DFT results

LAK ΔSCF on r2SCAN geometries predicts that an In atom (neighbours O at 2.14, 2.15, 2.17, 2.20 and 2.20 Å; nearest metal In at 3.12 Å; 2.14 Å from the defect) at an O vacancy (charge +2; the missing O was bonded to 3 In; nearest metals In at 2.1 Å, In at 2.5 Å, In at 3.3 Å, In at 3.4 Å and In at 3.5 Å) in am-In2O3 (remark: not checked against measurements; a learned potential made the glass; includes a lasting rearrangement of the glass; without the cell's charged background, about 0.2 eV higher per unit of positive charge) has an In 3d core-level binding energy shift relative to the In average in the defect-free film of 0.71 eV.
r2SCAN ΔSCF predicts that an In atom (with a share of the trapped electrons; neighbours O at 2.26, 2.41, 2.52 and 2.54 Å; nearest metal In at 3.18 Å; 2.66 Å from the defect) at interstitial H (charge -1; as a hydroxyl; nearest metals Zn at 2.6 Å, In at 2.7 Å, In at 2.7 Å, In at 2.7 Å and In at 2.9 Å) in a-InGaZnO4 cooled at a rate of 270 × 10¹² K/s (remark: not checked against measurements; a learned potential made the glass; it may ionize in a larger cell; metals trap two of the electrons, and in HSE06 such forms are almost never as stable as charge +1; without the cell's charged background, about 0.2 eV higher per unit of positive charge) has an In 3d core-level binding energy shift relative to the In average in the defect-free film of -0.85 eV.